First-principles data

crystal & system & method & remark & result \\
\hline
a-SiO$_2$ slab with 4.1 surface OH per nm² & reaction O-H* + SiMe2Cl2 → O-SiMe2Cl* + HCl (SiMe2Cl2 = dichlorodimethylsilane), 1.45 nm² periodic slab, gas held at 10 Pa & transition-state theory on r2SCAN+rVV10 & this method missed its lab check on sticking probabilities; one patch of a glass that a learned potential made; the adsorbed and transition states count from slightly different forms of the surface; the reference surface relaxed to a lower form; the slab has a lower form & Arrhenius activation energy of the reaction from the adsorbed state (250 °C) 0.98 eV; log10 of the prefactor of the reaction from the adsorbed state in s⁻¹ (250 °C) 11.2; log10 of the rate constant of the reaction from the adsorbed state in s⁻¹ (250 °C) 1.8 \\
H–Si(110) (every top-layer Si singly H-terminated) & reaction Si-H* + SiHCl3 → Si-Cl* + SiH2Cl2, 1.25 nm² periodic slab, gas held at 10 Pa & transition-state theory on rev-vdW-DF2//r2SCAN+rVV10 & this method missed its lab check on sticking probabilities & Arrhenius activation energy of the reaction from the adsorbed state (250 °C) 1.78 eV; log10 of the rate constant of the reaction from the adsorbed state in s⁻¹ (250 °C) -5.3; log10 of the reverse rate constant in s⁻¹ (250 °C) -5.8; log10 of the reaction probability per collision (250 °C) -19.3 \\
clean Ru(0001) & reaction HfCp(NMe2)3 → C11H22HfN3* + H* (by C-H scission; HfCp(NMe2)3 = (cyclopentadienyl)tris(dimethylamido)hafnium) at a full inhibitor layer of methanesulfonic acid (bound by MeSO3H → CH3SO3* + ½ H2; 5.7 per nm²), 1.57 nm² periodic slab, gas held at 10 Pa & transition-state theory on rev-vdW-DF2//r2SCAN+rVV10 & not checked against measurements; a higher saddle may lie on the way; an inhibitor lifts off the surface, over an unknown barrier; includes a rearrangement of the surface; the inhibitors move aside, over an unknown barrier; with estimated vibrations & Arrhenius activation energy of the reaction from the adsorbed state (250 °C) 0.96 eV; log10 of the rate constant of the reaction from the adsorbed state in s⁻¹ (250 °C) -0.9; log10 of the reaction probability per collision (250 °C) -14.9 \\
a-HfO$_2$ slab with 6.7 surface OH per nm² & reaction O-H* + HfCp2Me2 → O-Hf(C5H5)2Me* + CH4 (HfCp2Me2 = bis(cyclopentadienyl)dimethylhafnium) at a full inhibitor layer of bis(dimethylamino)dimethylsilane (bound by SiMe2(NMe2)2 + H* → SiC4H12N* + C2H7N; 1.7 per nm²), less one molecule per cell,, 1.19 nm² periodic slab, gas held at 10 Pa & transition-state theory on r2SCAN+rVV10 & not checked against measurements; one patch of a glass that a learned potential made; with estimated vibrations & Arrhenius activation energy of the reaction from the adsorbed state (250 °C) 1.00 eV; log10 of the prefactor of the reaction from the adsorbed state in s⁻¹ (250 °C) 10.8; log10 of the rate constant of the reaction from the adsorbed state in s⁻¹ (250 °C) 1.2; log10 of the reverse rate constant in s⁻¹ (250 °C) -11.8; Arrhenius activation energy of desorption of the gaseous product (250 °C) 0.13 eV; log10 of the prefactor of desorption of the gaseous product in s⁻¹ (250 °C) 12.9 \\
amorphous Si$_3$N$_4$, surface groups: 4.3 NH$_2$/nm² + 4.3 NH/nm² & reaction toluidine → C7H8N* + H* (by N-H scission, opening one of the surface's Si-N bonds; toluidine = p-toluidine), 1.16 nm² periodic slab, gas held at 10 Pa & transition-state theory on r2SCAN+rVV10 & this method missed its lab check on sticking probabilities; its edge-sharing tetrahedra may be unusually reactive; one patch of a glass that a learned potential made; the slab has a lower form & Arrhenius activation energy of the reaction from the adsorbed state (250 °C) 1.52 eV; log10 of the prefactor of the reaction from the adsorbed state in s⁻¹ (250 °C) 12.0; log10 of the rate constant of the reaction from the adsorbed state in s⁻¹ (250 °C) -2.6; log10 of the reverse rate constant in s⁻¹ (250 °C) -5.9; log10 of the reaction probability per collision (250 °C) -13.0 \\
clean Cu(111) & reaction phenol → OPh* + H* (by O-H scission), 0.88 nm² periodic slab, gas held at 10 Pa & transition-state theory on optB88-vdW//r2SCAN+rVV10 & r2SCAN+rVV10 missed its lab check on sticking probabilities & Arrhenius activation energy of the reaction from the adsorbed state (250 °C) 0.80 eV; log10 of the rate constant of the reaction from the adsorbed state in s⁻¹ (250 °C) 4.3; log10 of the reverse rate constant in s⁻¹ (250 °C) 6.7; log10 of the reaction probability per collision (250 °C) -5.7 \\
a-Ta$_2$O$_5$ slab with 4.7 surface OH per nm² & reaction C4H9S* + H2 → BuSH + H* at a full inhibitor layer of butanethiol (bound by BuSH + OH* → C4H9S* + H2O; 3.1 per nm²), 1.27 nm² periodic slab, gas held at 10 Pa & transition-state theory on rev-vdW-DF2//r2SCAN+rVV10 & r2SCAN+rVV10 missed its lab check on layers' densities and losses; one patch of a glass that a learned potential made; the slab has a lower form & Arrhenius activation energy of the reaction from the adsorbed state (250 °C) 1.15 eV; log10 of the rate constant of the reaction from the adsorbed state in s⁻¹ (250 °C) -0.2; log10 of the reverse rate constant in s⁻¹ (250 °C) 9.6; Arrhenius activation energy of desorption of the gaseous product (250 °C) 0.60 eV; log10 of the rate constant of desorption of the gaseous product in s⁻¹ (250 °C) 12.1; log10 of the reaction probability per collision (250 °C) -14.3 \\
bare Mo(110) & reaction MoO2Cl2 → MoO2Cl* + Cl* at a full inhibitor layer of 1,3-dimethylimidazol-2-ylidene (bound by IMe → C5H7N2* + ½ H2; 2.6 per nm²), less one molecule per cell,, 1.54 nm² cell, gas at 10 Pa & transition-state theory on rev-vdW-DF2//r2SCAN+rVV10 & not checked against measurements; a structure isn't fully relaxed; from a constrained structure, not a true saddle; its electronic state is in doubt; with estimated vibrations & Arrhenius activation energy of the reaction from the adsorbed state (400 °C) 0.95 eV; log10 of the rate constant of the reaction from the adsorbed state in s⁻¹ (400 °C) 6.1; log10 of the reverse rate constant in s⁻¹ (400 °C) 10.8; log10 of the forward rate per site in s⁻¹, ignoring the reverse reaction (400 °C) 4.2 \\
bare W(110) & reaction TaCl5 → TaCl4* + Cl* at a full inhibitor layer of (dimethylamino)trimethylsilane (bound by SiMe3(NMe2) → SiC5H14N* + ½ H2; 2.0 per nm²), 1.48 nm² cell, gas at 10 Pa & transition-state theory on rev-vdW-DF2//r2SCAN+rVV10 & not checked against measurements; from a constrained structure, not a true saddle; the inhibitors move aside, over an unknown barrier; the top may be a constrained point on the way into the layer; with estimated vibrations & Arrhenius activation energy of the reaction from the adsorbed state (400 °C) 0.27 eV; log10 of the rate constant of the reaction from the adsorbed state in s⁻¹ (400 °C) 11.6; log10 of the reverse rate constant in s⁻¹ (400 °C) -6.5; log10 of the reaction probability per collision (400 °C) -2.9 \\
Mo native oxide, modeled as a-MoO$_3$ with 4.1 OH/nm² & reaction O-H* + HfCl4 → O-HfCl3* + HCl at a full inhibitor layer of butylphosphonic acid (bound by BuPO3H2 + OH* → PC4H10O3* + H2O; 3.4 per nm²), less one molecule per cell,, 1.46 nm² periodic slab, gas held at 10 Pa & transition-state theory on optB88-vdW//r2SCAN+rVV10 & not checked against measurements; from a constrained structure, not a true saddle; one patch of a glass that a learned potential made; the reference layer relaxed to a lower form; with estimated vibrations & Arrhenius activation energy of the reaction from the adsorbed state (250 °C) 0.48 eV; log10 of the rate constant of the reaction from the adsorbed state in s⁻¹ (250 °C) 8.5; log10 of the reaction probability per collision (250 °C) 0.0 \\
bare TiN(100) slab & reaction benzaldehyde → C7H5O* + H* (by C-H scission, on the surface's metal atoms), 1.16 nm² periodic slab, gas held at 10 Pa & transition-state theory on rev-vdW-DF2//r2SCAN+rVV10 & this method missed its lab check on sticking probabilities & Arrhenius activation energy of the reaction from the adsorbed state (250 °C) 1.78 eV; log10 of the rate constant of the reaction from the adsorbed state in s⁻¹ (250 °C) -3.5; log10 of the reaction probability per collision (250 °C) -5.1 \\
bare cubic TaN(100), distorted & reaction MoF6 → MoF5* + F*, 1.54 nm² cell, gas at 10 Pa & transition-state theory on r2SCAN+rVV10 & this method missed its lab check on sticking probabilities; a lower path may exist; a structure isn't fully relaxed; the ideal slab's distortion is peculiar to this cell & Arrhenius activation energy of the reaction from the adsorbed state (250 °C) 0.06 eV; log10 of the prefactor of the reaction from the adsorbed state in s⁻¹ (250 °C) 13.0; log10 of the rate constant of the reaction from the adsorbed state in s⁻¹ (250 °C) 12.5; log10 of the reaction probability per collision (250 °C) 0.0 \\
hydroxylated m-ZrO$_2$($\bar{1}$11) with 4.5 × 10¹⁴ bridging OH/cm² & reaction O-H* + HfCl4 → O-HfCl3* + HCl at a full inhibitor layer of acetylacetone (enol) (bound by Hacac + OH* → C5H7O2* + H2O; 3.0 per nm²), less one molecule per cell,, 1.33 nm² periodic slab, gas held at 10 Pa & transition-state theory on ωB97M-V//r2SCAN+rVV10 & not checked against measurements; a lower path may exist; from a constrained structure, not a true saddle; the reference layer relaxed to a lower form; the top may be a constrained point on the way into the layer; with estimated vibrations & Arrhenius activation energy of the reaction from the adsorbed state (250 °C) 1.03 eV; log10 of the rate constant of the reaction from the adsorbed state in s⁻¹ (250 °C) 3.5; log10 of the reaction probability per collision (250 °C) 0.0 \\
a-TiO$_2$ slab with 4.1 surface OH per nm² & reaction O-H* + MoF6 → O-MoF5* + HF (with that O pulled off the surface in the product's settled form), 1.46 nm² periodic slab, gas held at 10 Pa & transition-state theory on optB88-vdW//r2SCAN+rVV10 & r2SCAN+rVV10 missed its lab check on sticking probabilities; a higher saddle may lie on the way; an unconfirmed saddle; one patch of a glass that a learned potential made; with estimated vibrations & Arrhenius activation energy of the reaction from the adsorbed state (250 °C) 0.53 eV; log10 of the rate constant of the reaction from the adsorbed state in s⁻¹ (250 °C) 9.0; log10 of the reverse rate constant in s⁻¹ (250 °C) 11.2; log10 of the reaction probability per collision (250 °C) -3.0 \\
clean NiSi(010) (Pnma setting, b the shortest axis) & reaction H2 → H* + H*, 1.13 nm² periodic slab, gas held at 10 Pa & transition-state theory on rev-vdW-DF2//r2SCAN+rVV10 & r2SCAN+rVV10 missed its lab check on barriers; the slab has a lower form & Arrhenius activation energy of the reaction from the adsorbed state (250 °C) 0.33 eV; log10 of the rate constant of the reaction from the adsorbed state in s⁻¹ (250 °C) 9.7; log10 of the reverse rate constant in s⁻¹ (250 °C) 11.5; log10 of the reaction probability per collision (250 °C) -4.5 \\
dimerized Ge(100)-(2×1) surface saturated with one H atom per dimer atom & reaction Ge-H* + PCl3 → Ge-Cl* + PHCl2, 1.28 nm² periodic slab, gas held at 10 Pa & transition-state theory on HSE06-D3(BJ)//r2SCAN+rVV10 & r2SCAN+rVV10 missed its lab check on sticking probabilities & Arrhenius activation energy of the reaction from the adsorbed state (250 °C) 1.20 eV; log10 of the rate constant of the reaction from the adsorbed state in s⁻¹ (250 °C) 1.2; log10 of the reverse rate constant in s⁻¹ (250 °C) -3.7; log10 of the reaction probability per collision (250 °C) -11.5 \\
clean Co(0001) & reaction MoO2Cl2 → MoOCl2* + O* at a full inhibitor layer of acetylacetone (enol) (bound by Hacac → C5H7O2* + ½ H2; 2.7 per nm²), 1.47 nm² periodic slab, gas held at 10 Pa & transition-state theory on optB88-vdW//r2SCAN+rVV10 & not checked against measurements; from a constrained structure, not a true saddle; the adsorbed precursor is ionized, so this holds only at about one per cell; the inhibitors move aside, over an unknown barrier; the top may be a constrained point on the way into the layer; with estimated vibrations & Arrhenius activation energy of the reaction from the adsorbed state (400 °C) 0.93 eV; log10 of the rate constant of the reaction from the adsorbed state in s⁻¹ (400 °C) 5.8; log10 of the forward rate per site in s⁻¹, ignoring the reverse reaction (400 °C) -3.0 \\
a-Al$_2$O$_3$ slab with 7.2 surface OH per nm² & reaction O-H* + MoOCl4 → O-MoOCl3* + HCl, 1.11 nm² periodic slab, gas held at 10 Pa & transition-state theory on optB88-vdW//r2SCAN+rVV10 & r2SCAN+rVV10 missed its lab check on sticking probabilities; includes a surface proton's move; one patch of a glass that a learned potential made; other bonds change too; the slab has a lower form & Arrhenius activation energy of the reaction from the adsorbed state (250 °C) 0.22 eV; log10 of the rate constant of the reaction from the adsorbed state in s⁻¹ (250 °C) 11.1 \\
clean TiSi$_2$(001) with the C54 structure & reaction Si(nPr)(OMe)3 → C6H15O3Si* + H* (by C-H scission; Si(nPr)(OMe)3 = trimethoxy(propyl)silane), 1.57 nm² periodic slab, gas held at 10 Pa & transition-state theory on r2SCAN+rVV10 & this method missed its lab check on sticking probabilities; a lower, reacted state exists; includes a rearrangement of the surface; the slab has a lower form; with estimated vibrations & Arrhenius activation energy of the reaction from the adsorbed state (250 °C) 1.24 eV; log10 of the prefactor of the reaction from the adsorbed state in s⁻¹ (250 °C) 11.9; log10 of the rate constant of the reaction from the adsorbed state in s⁻¹ (250 °C) 0.0 \\
amorphous-like RuO$_2$ layer on Ru(0001) with 3.8 surface OH per nm² (modelling Ru's native oxide) & reaction [C4H9S]* + Ru(tmm)(CO)3 → [C4H9S]Ru(tmm)(CO)2* + CO (Ru(tmm)(CO)3 = tricarbonyl(trimethylenemethane)ruthenium) at a full inhibitor layer of butanethiol (bound by BuSH + OH* → C4H9S* + H2O; 3.8 per nm²), 1.57 nm² periodic slab, gas held at 10 Pa & transition-state theory on rev-vdW-DF2//r2SCAN+rVV10 & not checked against measurements; its electronic state is in doubt; one patch of a glass that a learned potential made; with estimated vibrations & Arrhenius activation energy of the reaction from the adsorbed state (250 °C) 1.90 eV; log10 of the rate constant of the reaction from the adsorbed state in s⁻¹ (250 °C) -5.8; log10 of the reverse rate constant in s⁻¹ (250 °C) 12.2; log10 of the reaction probability per collision (250 °C) -19.4 \\
Si$_{0.5}$Ge$_{0.5}$(100)-(2×1):H (1 H per dimer atom) & reaction BuSH → SBu* + H* (by S-H scission, opening one of the surface's Si-Ge bonds; BuSH = butanethiol), 1.22 nm² periodic slab, gas held at 10 Pa & transition-state theory on HSE06-D3(BJ)//r2SCAN+rVV10 & r2SCAN+rVV10 missed its lab check on sticking probabilities; a higher saddle may lie on the way; one random arrangement of the alloy; the saddle covers only part of the step & Arrhenius activation energy of the reaction from the adsorbed state (250 °C) 1.15 eV; log10 of the rate constant of the reaction from the adsorbed state in s⁻¹ (250 °C) 0.4; log10 of the reverse rate constant in s⁻¹ (250 °C) -1.7; log10 of the forward rate per site in s⁻¹, ignoring the reverse reaction (250 °C) -8.1 \\